DFT results

3C-SiC (F-43m), Cl on C's site, charge +1, no free-carrier scattering, 1e20 defects/cm³ | HSE06 (partly with r²SCAN force constants) + T-matrix and Boltzmann transport (remark: the same calculation in r2SCAN missed its lab check on dopants that give free carriers; the defect's scattering is probably a little low; from a small supercell, whose images affect the defect strongly) | ⟨τph-def⁻¹⟩ at 2 THz: 0.23 ns⁻¹ | ⟨τph-def⁻¹⟩ at 3 THz: 1.6 ns⁻¹ | ⟨τph-def⁻¹⟩ at 4 THz: 9.6 ns⁻¹ | ⟨τph-def⁻¹⟩ at 6 THz: 320 ns⁻¹ | ⟨τph-def⁻¹⟩ at 8 THz: 150 ns⁻¹ | ⟨τph-def⁻¹⟩ at 12 THz: 100 ns⁻¹
bare Mo(110) surface, MoCl5 adsorbed on a full inhibitor layer of pyrrole (bound by pyrrole → C4H4N* + ½ H2; 4.6 per nm²), A = 1.54 nm² per cell | rev-vdW-DF2//r²SCAN+rVV10 (remark: not checked against measurements; the adsorbed precursor is ionized, so this holds only at about one per cell) | energy of molecular adsorption, with negative values meaning bound: -1.85 eV
bixbyite indium oxide (Ia-3), Y_{In} center, C2 In site, q = 0, 1×10²⁰ defects/cm³, at 300 K within the relaxation time approximation | HSE06 (partly with r²SCAN force constants) + T-matrix and Boltzmann transport (remark: the same calculation in r2SCAN missed its lab check) | phonon frequency f_50 at 50% of the accumulated κph: 1.6 THz | phonon mean-free-path threshold below which 50% of heat conduction occurs: 120 nm
bare Si(100) slab with p(2×2) dimer buckling, F atom (bonded to Si; one of 2 alike) of intact adsorbed SiF2, coverage 0.85 × 10¹⁴ cm⁻² | r²SCAN+rVV10 | interatomic distance between bonded F and Si atoms: 1.59 angstrom | height along the surface normal, measured from the adsorbate-free slab's topmost heavy atom: 2.7 angstrom
In-Ga-Zn oxide (amorphous, 2:1:1 metal atomic ratio), Zn atom (bonded to 4 O; 2.83 Å from the defect) at interstitial H (charge -1; as H on metal; nearest metals Zn at 1.6 Å, In at 2.1 Å, Ga at 2.7 Å, Zn at 2.8 Å and In at 3.2 Å) | r2SCAN (remark: not checked against measurements; a learned potential made the glass; usually not the lowest form at this charge; without the cell's charged background, about 0.2 eV higher per unit of positive charge; with the core hole its sign may differ) | initial-state Zn 1s core-level binding energy shift relative to the Zn average in the defect-free film: -0.17 eV | Zn 1s binding energy shift in the initial-state approximation, relative to the same atom without the defect: -0.15 eV
titanium nitride (TiN) (Fm-3m), suspended (100)-oriented film, 1.48 nm in thickness,, thickness 7 ML, temperature 300 K, current direction [001] | r2SCAN (remark: not checked against measurements) | ballistic Landauer conductance per width: 21.9 G₀/nm | area-specific ballistic conductance G_bal/A: 1.14 ×10¹⁵ S/m² | per-area ballistic conductance ratio (G/A)/(G/A)_bulk: 1.02 | fraction of bulk conductivity at the same constant scattering time: 0.915
single Cu atom inserted into the a-Si:H network at 10 at.% H, charge state q = +1, arithmetic mean over cells | r2SCAN (remark: a learned potential made the glass) | total magnetisation at the diffusion saddle point: 0 μB | minimum Cu–neighbour separation at the saddle point of the migration path: 2.09 angstrom | host strain energy at the saddle point of the hop: 0.12 eV
gas-phase proton-transfer reaction IrF6 + CH3OH → Ir(CH3O)F5 + HF | transition-state theory with Eckart tunneling on PW6B95-D3(BJ)//ωB97X-D3(BJ) (remark: the same calculation in ωB97M-V missed its lab check on rates; strong spin-orbit coupling is left out) | log10 of the bimolecular rate constant in cm³/(molecule·s) at 100 °C (high-pressure limit): -24.5 | log10 of the bimolecular rate constant in cm³/(molecule·s) at 200 °C (high-pressure limit): -21.8 | log10 of the bimolecular rate constant in cm³/(molecule·s) at 300 °C (high-pressure limit): -20.0 | log10 of the bimolecular rate constant in cm³/(molecule·s) at 400 °C (high-pressure limit): -18.8
gaseous ZrCpMe, name: (cyclopentadienyl)(methyl)zirconium | ωB97M-V//ωB97X-D3(BJ) (remark: a ground state's spin is unsure) | anion relaxation energy (E_relaxed − E_neutral geometry): -0.03 eV
α-cristobalite SiO2(101) surface with a coverage of 4.9 F/nm², etch step (*O)3SiF + HF(g) → (*O)2SiF2 + *OH (HF breaking the Si-O back bond), simulation cell of 1.63 nm² | rev-vdW-DF2//r²SCAN+rVV10 (remark: r2SCAN+rVV10 missed its lab check on barriers) | activation barrier relative to the adsorbed reactants: 1.09 eV | energy of the transition state with respect to the infinitely separated reactants: 0.90 eV | reverse barrier: 0.70 eV | ΔE‡_overall (maximum of Ej − Ei with state j after state i): 1.09 eV
In2O3 (Ia-3) doped with titanium to 9.5×10²⁰ cm⁻³ (3.12% of the indium sites), ordered array of neutral impurities, 6 nearest-neighbor O, pure host's r2SCAN lattice, local symmetry 2, spin-orbit coupling neglected | r2SCAN (remark: not checked against measurements; another form is close in energy, and other methods may prefer it) | mean E − E_VBM of the Ti d level in the CB: 3.64 eV | E_min − E_VBM for the Ti d level in the conduction band: 3.34 eV | highest energy of the Ti d manifold in the CB relative to the VB edge: 4.10 eV | degree of filling of the Ti d-derived band lying in the conduction band: 0.0 % | Ti site-projected character of the CB-resonant Ti d state: 68 %
reaction in which HF, acting with the H3O⁺ cation, splits the Y–O bond of Y(OH)2(H2O)–OSi(OH)3 (a cluster model of yttrium silicate) in water, via initial addition of the incoming ligand to the metal, 1 M etchant as a preformed complex, 3 added explicit waters | ωB97M-V/SMD//B3LYP-D4 (remark: this method missed its lab check; in ωB97M-V/SMD it lies below a neighboring minimum, so is no barrier from that side; includes the metal's uptake of water; the metal may hold too few waters; forms with a further bridge, which can be much lower, were left out) | ΔG(TS2, 2 H transfers) vs. separated reactants at 25 °C: -149.8 kJ mol⁻¹ | Gibbs free energy of TS3 (Y-O bond cleavage) relative to the separated reactants at 25 °C: -136.7 kJ mol⁻¹
Y3PbC (Pm-3m), DFT-r2SCAN optimised crystal structure | HSE06 + Boltzmann transport with a constant mean free path (remark: the same calculation in r2SCAN missed its lab check) | effective carrier density derived from the magnitude of the averaged Hall coefficient at 295 K: 0.784 ×10²² cm⁻³ | Hall mobility per nm of mean free path at 295 K: 3.73 cm²/Vs
zirconium nitride (ZrN) (Fm-3m), shear displacement of 1/6[-1-12] across the (111) slip plane | LDA on r²SCAN geometries (remark: not checked against measurements) | unstable stacking energy, atoms relaxed only perpendicular to the fault plane: 1695 mJ/m² | generalized stacking fault energy (GSFE) at the end of the slip path, relaxed only normal to the fault plane: 1210 mJ/m²
amorphous Ga-Zn oxide (Ga:Zn = 5:1), H atom (neighbours Ga at 2.02 Å (which has 4 O); nearest O at 1.88 and 2.27 Å) with the most spin in its sphere at interstitial H (charge 0; as H on metal; nearest metals Ga at 2.0 Å, Ga at 2.4 Å, Ga at 2.9 Å, Ga at 3.0 Å and Ga at 3.0 Å) | HSE06 on r²SCAN geometries (remark: a learned potential made the glass; this form is never the stable one in HSE06) | ¹H isotropic hyperfine coupling constant: 1147 MHz | smallest-magnitude principal value of the ¹H hyperfine tensor: 1139 MHz | intermediate-magnitude principal value of the ¹H hyperfine tensor: 1147 MHz | largest-magnitude eigenvalue of the ¹H hyperfine matrix: 1155 MHz
[Ru(C3H6NO2)(H2O)4]²⁺(aq), octahedral, doublet, ligand bound by 1 amine N and 1 carboxyl O; ligand, in any protonation state: β-alaninate | ωB97M-V/SMD//B3LYP-D4 with no outer waters | highest occupied MO energy: -9.947 eV | E_LUMO (possibly a diffuse state): -1.337 eV | implicit solvation energy: -1031.2 kJ mol⁻¹ | dipole moment about the center of mass: 22.08 D